Calculated properties

| Compound | Symmetry | Functional | Remark | Ratio of the best direction's lattice thermal conductivity to the worst's at 300 K by the Boltzmann equation in r2SCAN | Lattice thermal conductivity in its worst direction at 300 K by the Boltzmann equation in r2SCAN [W/(m K)] | Mean lattice thermal conductivity in r2SCAN at 300 K [W/(m K)] |
|---|---|---|---|---|---|---|
| hexagonal scandium indium nitride Sc₄InN₃ | P6₃/mmc | Boltzmann equation in r²SCAN | without scattering by electrons; metallic, and in good metals electrons carry most of the heat; the lattice part leaves out scattering by electrons, so may be too high | 2.57 | 6.82 | 13.96 |